Within RPBE, Si substituting for Al at the coincidence interface of Al3Sc(111) with Ru(0001) (one solute atom per 0.87 nm², matched at 3:13 surface cells, rotated by 16.1°, Ru strained by 2.7% and 2.7%) (remark: the same calculation in r2SCAN missed its lab check; an idealized interface, with no sites tried inside the Ru; the conductor would break within itself first) is found to have a Rice-Wang change in the work of separation per solute atom (negative if embrittling) (solute on the Ru fracture surface) of 0.10 eV.
the W atom at the Mo/Ta coincidence interface with Mo(110) ∥ bcc Ta(110) (solute coverage 1 atom per 0.63 nm², 9:8 coincidence cell, 19.5° rotation, Ta strained 1.1% and 1.1%) was studied in DFT-PBEsol (remark: the same calculation in r2SCAN missed its lab check; an idealized interface, with no sites tried inside the Ta; an atom of the conductor has entered the other material), where its Rice-Wang change in the work of separation per solute atom (negative if embrittling) (solute on the Mo fracture surface) equals 0.00 eV.
Within RPBE, Ti at the Σ5 (310)[001] symmetric tilt grain boundary in fcc Al (one solute atom per 1.01 nm²) (remark: only its sign in r2SCAN was checked against measurements; may depend on the cell's size) is found to have a Rice-Wang change in the work of separation per solute atom (negative if embrittling) (solute at its most stable site on either fracture surface) of -0.02 eV.
Ti at the coincidence interface of Ru(0001) with Ti-terminated TiN(111) (one impurity atom per 1.01 nm², near-coincidence match of 16:13 surface cells, in-plane rotation 13.9°, misfit accommodated by straining TiN 0.3% and 0.3%) was studied in RPBE (remark: the same calculation in r2SCAN missed its lab check; an idealized interface, with no sites tried inside the TiN; the conductor would break within itself first), where its Rice-Wang change in the work of separation per solute atom (negative if embrittling) (solute on the Ru fracture surface) equals -0.35 eV.
Within DFT-PBEsol, NiAl(110)/WC-type TaN(0001) CSL heterointerface (Ta-terminated TaN) with interstitial B (one impurity atom per 1.51 nm², near-coincidence match of 13:20 surface cells, in-plane rotation 16.1°, misfit accommodated by straining TaN 1.5% and -0.6%) (remark: the same calculation in r2SCAN missed its lab check; an idealized interface, with no sites tried inside the TaN; the conductor would break within itself first) is found to have a Rice-Wang change in the work of separation per solute atom (negative if embrittling) (solute on the TaN fracture surface) of 0.60 eV.
Cl at the coincidence interface of Cu(111) with β-Si3N4(0001) (one solute atom per 0.50 nm², matched at 9:1 surface cells, rotated by 0°, Si3N4 strained by -0.3% and -0.3%) was studied in DFT (r2SCAN) (remark: this method missed its lab check; an idealized interface, with no sites tried inside the Si3N4; the conductor would break within itself first; the fracture surfaces are metastable; includes a transfer of charge that parted faces wouldn't have), where its Rice-Wang change in the work of separation per solute atom (negative if embrittling) (solute on the Si3N4 fracture surface) equals -1.93 eV and its change in the work of separation per area (solute on the Si3N4 fracture surface) equals -0.62 J/m².
Si at the coincidence interface of Ir(111) with O-terminated α-quartz SiO2(0001) (one solute atom per 0.83 nm², matched at 13:4 surface cells, rotated by 13.9°, SiO2 strained by -0.4% and -0.4%) was studied in DFT (r2SCAN) (remark: this method missed its lab check; an idealized interface, with no sites tried inside the SiO2; the partner has distorted; a lower, rearranged form isn't counted; the fracture surfaces are metastable; the bare oxygen-rich face may have a lower form), where its Rice-Wang change in the work of separation per solute atom (negative if embrittling) (solute on the Ir fracture surface) equals 2.22 eV and its change in the work of separation per area (solute on the Ir fracture surface) equals 0.43 J/m².
interstitial N at the Σ5 (310)[001] symmetric tilt grain boundary in θ-CuAl2 (areal solute density 1/0.91 nm⁻²) was studied in DFT (r2SCAN) (remark: not checked against measurements), where its Rice-Wang change in the work of separation per solute atom (negative if embrittling) (solute left where the cleavage finds it) equals -0.31 eV, its change in the work of separation per area (solute left where the cleavage finds it) equals -0.05 J/m² and its free-surface segregation energy from an interstitial site in bulk CuAl2 (negative if bound) (solute left where the cleavage finds it) equals -0.49 eV.
O in an interstitial site at the commensurate WSi2(110)/TiN(111) interface, WSi2 in its tetragonal form and TiN with N termination (one impurity atom per 0.71 nm², near-coincidence match of 4:9 surface cells, in-plane rotation 0.2°, misfit accommodated by straining TiN 1.2% and 0.4%) was studied in RPBE (remark: the same calculation in r2SCAN missed its lab check; an idealized interface, with no sites tried inside the TiN), where its Rice-Wang change in the work of separation per solute atom (negative if embrittling) (solute on the TiN fracture surface) equals 1.44 eV.
H at the Σ3 (111)[1-10] symmetric tilt grain boundary in fcc Rh (one solute atom per 0.75 nm²) was studied in DFT (r2SCAN) (remark: only its sign was checked against measurements; the host has moments that may be an artifact), where its Rice-Wang change in the work of separation per solute atom (negative if embrittling) (solute at its most stable site on either fracture surface) equals -0.87 eV and its change in the work of separation per area (solute at its most stable site on either fracture surface) equals -0.19 J/m².
Within DFT (r2SCAN), interstitial H at the coincidence interface of Al-terminated θ-CuAl2(001) with TiN(001) (one solute atom per 0.72 nm², matched at 1:4 surface cells, rotated by 0°, TiN strained by 0.3% and 0.3%) (remark: this method missed its lab check; an idealized interface, with no sites tried inside the TiN) is found to have a Rice-Wang change in the work of separation per solute atom (negative if embrittling) (solute on the TiN fracture surface) of 0.27 eV and a change in the work of separation per area (solute on the TiN fracture surface) of 0.06 J/m².
Within DFT (r2SCAN), C substituting for Si at the coincidence interface of tetragonal MoSi2(110) with Ti-terminated TiN(111) (one solute atom per 0.71 nm², matched at 4:9 surface cells, rotated by 0.1°, TiN strained by 0.9% and 0.6%) (remark: this method missed its lab check; an idealized interface, with no sites tried inside the TiN; the conductor would break within itself first) is found to have a Rice-Wang change in the work of separation per solute atom (negative if embrittling) (solute on the MoSi2 fracture surface) of 0.46 eV and a change in the work of separation per area (solute on the MoSi2 fracture surface) of 0.10 J/m².
F at the [1-100](11-22) STGB in hcp Ru (tilt axis [1-100], boundary plane (11-22)) (areal solute density 1/0.95 nm⁻²) was studied in DFT-PBEsol (remark: only its sign in r2SCAN was checked against measurements), where its Rice-Wang change in the work of separation per solute atom (negative if embrittling) (solute at its most stable site on either fracture surface) equals -4.86 eV.
Within DFT-PBEsol, Au-doped Σ9 (114)[1-10] symmetric tilt grain boundary in bcc Mo (areal solute density 1/0.84 nm⁻²) (remark: only its sign in r2SCAN was checked against measurements) is found to have a Rice-Wang change in the work of separation per solute atom (negative if embrittling) (solute left where the cleavage finds it) of -0.90 eV.
Within DFT (r2SCAN), interstitial O at the coincidence interface of B20 CoSi(001) with Ti(0001) (one solute atom per 1.15 nm², matched at 6:15 surface cells, rotated by 0°, Ti strained by 3.4% and -0.5%) (remark: this method missed its lab check; an idealized interface, with no sites tried inside the Ti; the partner has distorted; may not be fully relaxed; the host has moments that may be an artifact; the interface was relaxed in a higher electronic state; the conductor would break within itself first) is found to have a Rice-Wang change in the work of separation per solute atom (negative if embrittling) (solute on the CoSi fracture surface) of 1.96 eV and a change in the work of separation per area (solute on the CoSi fracture surface) of 0.27 J/m².
interstitial N at the coincidence interface of tetragonal MoSi2(110) with N-terminated WC-type TaN(0001) (one solute atom per 0.71 nm², matched at 4:9 surface cells, rotated by 0.1°, TaN strained by 2.8% and 2.5%) was studied in DFT-PBEsol (remark: the same calculation in r2SCAN missed its lab check; an idealized interface, with no sites tried inside the TaN; the fracture surfaces are metastable), where its Rice-Wang change in the work of separation per solute atom (negative if embrittling) (solute on the MoSi2 fracture surface) equals -0.49 eV.